Q: What does PBE0-D3(BJ)//ωB97X-D3(BJ) give for gaseous WBr2⁻ (sextet, anion of: tungsten dibromide) (remark: a ground state's spin is unsure)?
A: The E_elec(S = 3/2) − E_elec(S = 5/2) is 0.53 eV.

Q: What does B2GP-PLYP-D3(BJ)//ωB97X-D3(BJ) give for gaseous MoMe(CO) (name: carbonyl(methyl)molybdenum)?
A: The E_elec(S = 3/2) − E_elec(S = 5/2) is 0.29 eV.

Q: What does r²SCAN-D4//ωB97X-D3(BJ) give for gaseous FeOBr (name: bromooxoiron) (remark: the quartet is spin-contaminated, so the true gap may differ much)?
A: The E_elec(S = 3/2) − E_elec(S = 5/2) is 0.58 eV.

Q: What does ωB97M-V//ωB97X-D3(BJ) give for gaseous MoF2⁻ (sextet, anion of: molybdenum difluoride) (remark: a ground state's spin is unsure)?
A: The E_elec(S = 3/2) − E_elec(S = 5/2) is 0.10 eV.

Task: estimate the B2GP-PLYP-D3(BJ)//ωB97X-D3(BJ) result for gaseous ReF2 (name: rhenium difluoride).
Answer: E_elec(S = 3/2) − E_elec(S = 5/2) 0.43 eV

Q: What does r²SCAN-D4//ωB97X-D3(BJ) give for gaseous MoCl(OEt)⁻ (sextet, anion of: chloro(ethoxo)molybdenum)?
A: The E_elec(S = 3/2) − E_elec(S = 5/2) is 0.69 eV.

Q: What does B2GP-PLYP-D3(BJ)//ωB97X-D3(BJ) give for gaseous MoCl2(PMe3)⁻ (sextet, anion of: dichloro(trimethylphosphine)molybdenum) (remark: a ground state's spin is unsure)?
A: The E_elec(S = 3/2) − E_elec(S = 5/2) is -0.13 eV.

Q: What does r²SCAN-D4//ωB97X-D3(BJ) give for gaseous FeO2⁻ (sextet, anion of: iron dioxide) (remark: a ground state's spin is unsure)?
A: The E_elec(S = 3/2) − E_elec(S = 5/2) is -0.13 eV and the ΔE_elec (doublet − sextet) is 0.05 eV.

Task: estimate the B2GP-PLYP-D3(BJ)//ωB97X-D3(BJ) result for gaseous FeOF (name: fluorooxoiron) (remark: the quartet is spin-contaminated, so the true gap may differ much; a ground state's spin is unsure).
Answer: E_elec(S = 3/2) − E_elec(S = 5/2) 0.49 eV

Task: estimate the r²SCAN-D4//ωB97X-D3(BJ) result for gaseous Cr(PF3)⁻ (sextet, anion of: (trifluorophosphine)chromium) (remark: the quartet is spin-contaminated, so the true gap may differ much).
Answer: E_elec(S = 3/2) − E_elec(S = 5/2) 0.46 eV

Task: estimate the B2GP-PLYP-D3(BJ)//ωB97X-D3(BJ) result for gaseous Re(NMe2)⁻ (sextet, anion of: (dimethylamido)rhenium).
Answer: E_elec(S = 3/2) − E_elec(S = 5/2) 0.49 eV

Task: estimate the B2GP-PLYP-D3(BJ)//ωB97X-D3(BJ) result for gaseous ReH2 (name: rhenium dihydride) (remark: a ground state's spin is unsure).
Answer: E_elec(S = 3/2) − E_elec(S = 5/2) 0.09 eV

Task: estimate the ωB97M-V//ωB97X-D3(BJ) result for gaseous MoHCl⁺ (sextet, rearranged, cation of: chlorohydridomolybdenum).
Answer: E_elec(S = 3/2) − E_elec(S = 5/2) 0.52 eV

Q: What does B2GP-PLYP-D3(BJ)//ωB97X-D3(BJ) give for gaseous OsO⁺ (sextet, cation of: osmium monoxide) (remark: a ground state's spin is unsure)?
A: The E_elec(S = 3/2) − E_elec(S = 5/2) is 0.34 eV.

Q: What does PBE0-D3(BJ)//ωB97X-D3(BJ) give for gaseous MnOCl⁺ (sextet, rearranged, cation of: chlorooxomanganese) (remark: the quartet is spin-contaminated, so the true gap may differ much; a ground state's spin is unsure)?
A: The E_elec(S = 3/2) − E_elec(S = 5/2) is 0.12 eV.